crystal	case	functional	remark	result
thermal ALD, film: WSi2, starting surface: tetragonal WSi2(112), Si-terminated, pulse sequence: W(CO)6, SiH3CH3	doses: 10 Pa for 2 s then 100 Pa for 10 s, with 5 s purges	a mean-field microkinetic model on optB88-vdW//rev-vdW-DF2 (worse than guessing on published processes)	this model missed its lab check; growth from the precursor alone may be false; the model has no sink for the precursor's carbon, so any that stays limits growth; saturation is unsure, as dense layers rebuild the surface; no growth of WSi2, with solid C favoured; that may be false, as this functional puts deposition too far uphill	net Si growth per cycle (100 °C) 0.00 atoms/nm²; net W growth per cycle (100 °C) 0.00 atoms/nm²; net Si growth per cycle (200 °C) 0.00 atoms/nm²; net W growth per cycle (200 °C) 0.00 atoms/nm²; net Si growth per cycle (300 °C) 0.00 atoms/nm²; net W growth per cycle (300 °C) 0.00 atoms/nm²
thermal ALD of TiSi2 on Si-terminated C54-TiSi2(111) from Ti(N(CH3)2)3Cp, then SiH2Cl2	doses: 10 Pa for 2 s then 100 Pa for 10 s, with 5 s purges	a mean-field microkinetic model on optB88-vdW//rev-vdW-DF2 (worse than guessing on published processes)	this model missed its lab check; the model has no sink for the precursor's carbon, so any that stays limits growth; saturation is unsure, as dense layers rebuild the surface; no growth of TiSi2, with solid SiC favoured; that may be false, as this functional puts deposition too far uphill; not yet steady	net Si growth per cycle (400 °C) 0.00 atoms/nm²; net Ti growth per cycle (400 °C) 0.00 atoms/nm²
TaCl5/SiH3CH3 thermal ALD of TaSi2 (TaCl5 dosed first) on Si-terminated TaSi2(10-12)	doses: 10 Pa for 2 s then 100 Pa for 10 s, with 5 s purges	a mean-field microkinetic model on RPBE//rev-vdW-DF2 (worse than guessing on published processes)	this model missed its lab check; some by-products' volatility is assumed; saturation is unsure, as dense layers rebuild the surface; no growth of TaSi2, with solid SiC favoured; that may be false, as this functional puts deposition too far uphill	net Si growth per cycle (300 °C) 0.00 atoms/nm²; net Ta growth per cycle (300 °C) 0.00 atoms/nm²; net Si growth per cycle (400 °C) 0.00 atoms/nm²; net Ta growth per cycle (400 °C) 0.00 atoms/nm²